DFT results

| compound | space group | functional | refractive index at 589 nm nearly normal to the ab plane | RI at 589 nm (along b) | n(589 nm) at 9° from the a axis |
|---|---|---|---|---|---|
| TaTiBi3O9 | #4 | r2SCAN shifted to the HSE06 gap | 2.38 | 2.39 | 2.43 |